Calculated properties

Zn2TeSe (space group P-4m2), electrons
functional: r²SCAN with spin–orbit coupling
Seebeck coefficient at 300 K (doping 1e+18 per cm³): -236 μV/K
Seebeck coefficient at 300 K (doping 1e+19 per cm³): -84 μV/K
Seebeck coefficient at 300 K (doping 1e+20 per cm³): -26 μV/K

triclinic C8H8CaO8 (space group P-1), n-type carriers
functional: r²SCAN with spin–orbit coupling
Seebeck coefficient at 300 K (doping 1e+18 per cm³): -576 μV/K
Seebeck coefficient at 300 K (doping 1e+19 per cm³): -379 μV/K
Seebeck coefficient at 300 K (doping 1e+20 per cm³): -192 μV/K
Seebeck coefficient at 300 K (doping 1e+21 per cm³): -60 μV/K

trigonal Na14Cd2O9 (space group P-3), p-type transport
functional: r²SCAN with spin–orbit coupling
remark: The holes are so heavy that they may hop rather than move in bands, which the calculation assumes
Seebeck coefficient at 300 K (doping 1e+18 per cm³): 846 μV/K
Seebeck coefficient at 300 K (doping 1e+19 per cm³): 647 μV/K
Seebeck coefficient at 300 K (doping 1e+20 per cm³): 449 μV/K
Seebeck coefficient at 300 K (doping 1e+21 per cm³): 252 μV/K

monoclinic RhAsP (space group P21/c), n-type carriers
functional: r²SCAN with spin–orbit coupling
remark: The undoped crystal's own electrons and holes change the coefficient by 10 μV/K or more up to 10¹⁹ per cm³ at 600 K and up to 10²⁰ at 900 K, and the second set's often at heavier doping and lower temperature too. Those values, of which some even have their sign reversed, hang on the gap, and on giving electrons and holes the same relaxation time. r2SCAN usually makes a gap too narrow. HSE06 gives these bands a gap of 0.87 eV
Seebeck coefficient at 300 K (doping 1e+18 per cm³): -716 μV/K
Seebeck coefficient at 300 K (doping 1e+19 per cm³): -518 μV/K
Seebeck coefficient at 300 K (doping 1e+20 per cm³): -323 μV/K
Seebeck coefficient at 300 K (doping 1e+21 per cm³): -144 μV/K

SrYCuSe3 (space group Cmcm), electrons
functional: HSE06 with spin–orbit coupling
Seebeck coefficient at 300 K (doping 1e+18 per cm³): -431 μV/K
Seebeck coefficient at 300 K (doping 1e+19 per cm³): -238 μV/K
Seebeck coefficient at 300 K (doping 1e+20 per cm³): -83 μV/K

orthorhombic Na2MgAlF7 (space group Imma), p-type transport
functional: r²SCAN with spin–orbit coupling
remark: The holes are so heavy that they may hop rather than move in bands, which the calculation assumes
Seebeck coefficient at 300 K (doping 1e+18 per cm³): 783 μV/K
Seebeck coefficient at 300 K (doping 1e+19 per cm³): 585 μV/K
Seebeck coefficient at 300 K (doping 1e+20 per cm³): 386 μV/K
Seebeck coefficient at 300 K (doping 1e+21 per cm³): 191 μV/K

HfSiO4 (space group I41/amd), holes
functional: HSE06 with spin–orbit coupling
Seebeck coefficient at 300 K (doping 1e+18 per cm³): 636 μV/K
Seebeck coefficient at 300 K (doping 1e+19 per cm³): 438 μV/K
Seebeck coefficient at 300 K (doping 1e+20 per cm³): 244 μV/K
Seebeck coefficient at 300 K (doping 1e+21 per cm³): 100 μV/K

1T-zirconium disulfide (space group P-3m1), p-type transport
functional: HSE06 with spin–orbit coupling
Seebeck coefficient at 300 K (doping 1e+18 per cm³): 573 μV/K
Seebeck coefficient at 300 K (doping 1e+19 per cm³): 374 μV/K
Seebeck coefficient at 300 K (doping 1e+20 per cm³): 176 μV/K
Seebeck coefficient at 300 K (doping 1e+21 per cm³): 42 μV/K

monoclinic BaTeO4 (barium tellurate) (space group P21/c), p-type transport
functional: r²SCAN with spin–orbit coupling
Seebeck coefficient at 300 K (doping 1e+18 per cm³): 631 μV/K
Seebeck coefficient at 300 K (doping 1e+19 per cm³): 434 μV/K
Seebeck coefficient at 300 K (doping 1e+20 per cm³): 249 μV/K
Seebeck coefficient at 300 K (doping 1e+21 per cm³): 125 μV/K

OII-hafnium oxide, n-type carriers
functional: r²SCAN with spin–orbit coupling
Seebeck coefficient at 300 K (doping 1e+18 per cm³): -496 μV/K
Seebeck coefficient at 300 K (doping 1e+19 per cm³): -300 μV/K
Seebeck coefficient at 300 K (doping 1e+20 per cm³): -122 μV/K
Seebeck coefficient at 300 K (doping 1e+21 per cm³): -27 μV/K

Sr2TeF2 (space group I4/mmm), holes
functional: r²SCAN with spin–orbit coupling
Seebeck coefficient at 300 K (doping 1e+18 per cm³): 683 μV/K
Seebeck coefficient at 300 K (doping 1e+19 per cm³): 484 μV/K
Seebeck coefficient at 300 K (doping 1e+20 per cm³): 287 μV/K
Seebeck coefficient at 300 K (doping 1e+21 per cm³): 102 μV/K

tetragonal HgZnS2 (space group I-42d), n-type carriers
functional: HSE06 with spin–orbit coupling
Seebeck coefficient at 300 K (doping 1e+18 per cm³): -250 μV/K
Seebeck coefficient at 300 K (doping 1e+19 per cm³): -92 μV/K
Seebeck coefficient at 300 K (doping 1e+20 per cm³): -25 μV/K

monoclinic BeGeAsP (space group Cc), p-type transport
functional: r²SCAN with spin–orbit coupling
remark: The undoped crystal's own electrons and holes change the coefficient by 10 μV/K or more up to 10¹⁸ per cm³ at 900 K, and the second set's often at heavier doping and lower temperature too. Those values hang on the gap, and on giving electrons and holes the same relaxation time. r2SCAN usually makes a gap too narrow. HSE06 gives these bands a gap of 1.33 eV
Seebeck coefficient at 300 K (doping 1e+18 per cm³): 402 μV/K
Seebeck coefficient at 300 K (doping 1e+19 per cm³): 225 μV/K
Seebeck coefficient at 300 K (doping 1e+20 per cm³): 106 μV/K
Seebeck coefficient at 300 K (doping 1e+21 per cm³): 38 μV/K

triclinic La2SiO4(CN2) (space group P-1), p-type transport
functional: HSE06 with spin–orbit coupling
Seebeck coefficient at 300 K (doping 1e+18 per cm³): 629 μV/K
Seebeck coefficient at 300 K (doping 1e+19 per cm³): 431 μV/K
Seebeck coefficient at 300 K (doping 1e+20 per cm³): 235 μV/K
Seebeck coefficient at 300 K (doping 1e+21 per cm³): 63 μV/K

monoclinic InAl2P3 (space group Cc), n-type carriers
functional: r²SCAN with spin–orbit coupling
Seebeck coefficient at 300 K (doping 1e+18 per cm³): -436 μV/K
Seebeck coefficient at 300 K (doping 1e+19 per cm³): -252 μV/K
Seebeck coefficient at 300 K (doping 1e+20 per cm³): -110 μV/K
Seebeck coefficient at 300 K (doping 1e+21 per cm³): -31 μV/K

InAl2N3 (space group Cmc21), holes
functional: r²SCAN with spin–orbit coupling
Seebeck coefficient at 300 K (doping 1e+18 per cm³): 621 μV/K
Seebeck coefficient at 300 K (doping 1e+19 per cm³): 426 μV/K
Seebeck coefficient at 300 K (doping 1e+20 per cm³): 258 μV/K
Seebeck coefficient at 300 K (doping 1e+21 per cm³): 152 μV/K

monoclinic KCu3Te2 (space group C2/m), n-type carriers
functional: r²SCAN with spin–orbit coupling
remark: The undoped crystal's own electrons and holes change the coefficient by 10 μV/K or more up to 10¹⁸ per cm³ at 900 K, and the second set's often at heavier doping and lower temperature too. Those values hang on the gap, and on giving electrons and holes the same relaxation time. r2SCAN usually makes a gap too narrow. HSE06 gives these bands a gap of 1.28 eV
Seebeck coefficient at 300 K (doping 1e+18 per cm³): -280 μV/K
Seebeck coefficient at 300 K (doping 1e+19 per cm³): -126 μV/K
Seebeck coefficient at 300 K (doping 1e+20 per cm³): -106 μV/K
Seebeck coefficient at 300 K (doping 1e+21 per cm³): -31 μV/K

orthorhombic CsCu2Br3 (space group Cmcm), n-type carriers
functional: r²SCAN with spin–orbit coupling
Seebeck coefficient at 300 K (doping 1e+18 per cm³): -359 μV/K
Seebeck coefficient at 300 K (doping 1e+19 per cm³): -174 μV/K
Seebeck coefficient at 300 K (doping 1e+20 per cm³): -51 μV/K

monoclinic Sn2Te5 (space group C2/m), p-type transport
functional: r²SCAN with spin–orbit coupling
remark: The undoped crystal's own electrons and holes change the coefficient by 10 μV/K or more up to 10¹⁸ per cm³ at 300 K, up to 10¹⁹ at 600 K and up to 10¹⁹ at 900 K, and the second set's often at heavier doping and lower temperature too. Those values hang on the gap, and on giving electrons and holes the same relaxation time. r2SCAN usually makes a gap too narrow. HSE06 gives these bands a gap of 0.32 eV
Seebeck coefficient at 300 K (doping 1e+18 per cm³): 272 μV/K
Seebeck coefficient at 300 K (doping 1e+19 per cm³): 122 μV/K
Seebeck coefficient at 300 K (doping 1e+20 per cm³): 33 μV/K

trigonal In2SeS2 (space group P-3m1), p-type transport
functional: HSE06 with spin–orbit coupling
Seebeck coefficient at 300 K (doping 1e+18 per cm³): 693 μV/K
Seebeck coefficient at 300 K (doping 1e+19 per cm³): 495 μV/K
Seebeck coefficient at 300 K (doping 1e+20 per cm³): 299 μV/K
Seebeck coefficient at 300 K (doping 1e+21 per cm³): 124 μV/K

tetragonal MgCdZn2Se4 (space group I-42m), n-type carriers
functional: r²SCAN with spin–orbit coupling
Seebeck coefficient at 300 K (doping 1e+18 per cm³): -253 μV/K
Seebeck coefficient at 300 K (doping 1e+19 per cm³): -93 μV/K
Seebeck coefficient at 300 K (doping 1e+20 per cm³): -25 μV/K

triclinic SrAg2GeSeS3 (space group P1), n-type carriers
functional: r²SCAN with spin–orbit coupling
remark: The undoped crystal's own electrons and holes change the coefficient by 10 μV/K or more up to 10¹⁸ per cm³ at 900 K, and the second set's often at heavier doping and lower temperature too. Those values hang on the gap, and on giving electrons and holes the same relaxation time. r2SCAN usually makes a gap too narrow. HSE06 gives these bands a gap of 1.25 eV
Seebeck coefficient at 300 K (doping 1e+18 per cm³): -331 μV/K
Seebeck coefficient at 300 K (doping 1e+19 per cm³): -156 μV/K
Seebeck coefficient at 300 K (doping 1e+20 per cm³): -70 μV/K

GaSbO4 (space group Cmmm), holes
functional: r²SCAN with spin–orbit coupling
Seebeck coefficient at 300 K (doping 1e+18 per cm³): 540 μV/K
Seebeck coefficient at 300 K (doping 1e+19 per cm³): 343 μV/K
Seebeck coefficient at 300 K (doping 1e+20 per cm³): 161 μV/K
Seebeck coefficient at 300 K (doping 1e+21 per cm³): 50 μV/K

rhombohedral In4B6O15 (space group R3), p-type transport
functional: HSE06 with spin–orbit coupling
Seebeck coefficient at 300 K (doping 1e+18 per cm³): 685 μV/K
Seebeck coefficient at 300 K (doping 1e+19 per cm³): 487 μV/K
Seebeck coefficient at 300 K (doping 1e+20 per cm³): 290 μV/K
Seebeck coefficient at 300 K (doping 1e+21 per cm³): 99 μV/K

monoclinic PON (phosphorus oxynitride) (space group Cc), p-type transport
functional: r²SCAN with spin–orbit coupling
Seebeck coefficient at 300 K (doping 1e+18 per cm³): 577 μV/K
Seebeck coefficient at 300 K (doping 1e+19 per cm³): 380 μV/K
Seebeck coefficient at 300 K (doping 1e+20 per cm³): 194 μV/K
Seebeck coefficient at 300 K (doping 1e+21 per cm³): 83 μV/K

4H-zinc sulfide, n-type carriers
functional: HSE06 with spin–orbit coupling
Seebeck coefficient at 300 K (doping 1e+18 per cm³): -290 μV/K
Seebeck coefficient at 300 K (doping 1e+20 per cm³): -32 μV/K

orthorhombic BaSbO2Cl (space group Cmcm), p-type transport
functional: r²SCAN with spin–orbit coupling
Seebeck coefficient at 300 K (doping 1e+18 per cm³): 682 μV/K
Seebeck coefficient at 300 K (doping 1e+19 per cm³): 483 μV/K
Seebeck coefficient at 300 K (doping 1e+20 per cm³): 285 μV/K
Seebeck coefficient at 300 K (doping 1e+21 per cm³): 93 μV/K

hexagonal BeS (beryllium sulfide) (space group P63mc), n-type carriers
functional: HSE06 with spin–orbit coupling
Seebeck coefficient at 300 K (doping 1e+18 per cm³): -497 μV/K
Seebeck coefficient at 300 K (doping 1e+19 per cm³): -302 μV/K
Seebeck coefficient at 300 K (doping 1e+20 per cm³): -124 μV/K
Seebeck coefficient at 300 K (doping 1e+21 per cm³): -22 μV/K

cubic yttrium oxide (space group Ia-3), n-type carriers
functional: r²SCAN with spin–orbit coupling
Seebeck coefficient at 300 K (doping 1e+18 per cm³): -418 μV/K
Seebeck coefficient at 300 K (doping 1e+19 per cm³): -226 μV/K
Seebeck coefficient at 300 K (doping 1e+20 per cm³): -76 μV/K
Seebeck coefficient at 300 K (doping 1e+21 per cm³): -14 μV/K

ZrCl (space group R-3m), holes
functional: r²SCAN with spin–orbit coupling
remark: The undoped crystal's own electrons and holes change the coefficient by 10 μV/K or more up to 10²⁰ per cm³ at 300 K, up to 10²⁰ at 600 K and up to 10²¹ at 900 K, and the second set's often at heavier doping and lower temperature too. Those values, of which some even have their sign reversed, hang on the overlap, and on giving electrons and holes the same relaxation time. r2SCAN can close a real gap. HSE06 gives these bands no gap
Seebeck coefficient at 300 K (doping 1e+18 per cm³): -38 μV/K
Seebeck coefficient at 300 K (doping 1e+19 per cm³): -38 μV/K
Seebeck coefficient at 300 K (doping 1e+20 per cm³): -34 μV/K
Seebeck coefficient at 300 K (doping 1e+21 per cm³): 16 μV/K

rhombohedral Y3Ag3TiS8 (space group R-3m), n-type carriers
functional: HSE06 with spin–orbit coupling
Seebeck coefficient at 300 K (doping 1e+18 per cm³): -706 μV/K
Seebeck coefficient at 300 K (doping 1e+19 per cm³): -508 μV/K
Seebeck coefficient at 300 K (doping 1e+20 per cm³): -313 μV/K
Seebeck coefficient at 300 K (doping 1e+21 per cm³): -130 μV/K

AgHg2BSe4 (space group I-4), holes
functional: r²SCAN with spin–orbit coupling
remark: The undoped crystal's own electrons and holes change the coefficient by 10 μV/K or more up to 10¹⁸ per cm³ at 300 K, up to 10¹⁹ at 600 K and up to 10²⁰ at 900 K, and the second set's often at heavier doping and lower temperature too. Those values, of which some even have their sign reversed, hang on the gap, and on giving electrons and holes the same relaxation time. r2SCAN usually makes a gap too narrow. HSE06 gives these bands a gap of 0.59 eV
Seebeck coefficient at 300 K (doping 1e+18 per cm³): 106 μV/K
Seebeck coefficient at 300 K (doping 1e+19 per cm³): 249 μV/K
Seebeck coefficient at 300 K (doping 1e+20 per cm³): 152 μV/K
Seebeck coefficient at 300 K (doping 1e+21 per cm³): 83 μV/K